First-principles data

Cu2SiSe2S (space group Cmc21) by rVV10+U (remark: doubtful: it includes the strain energy of another functional's geometry) => energy of mixing from Cu2SiS3 and Cu2SiSe3 in the Cmc21 structure 15.65 meV/atom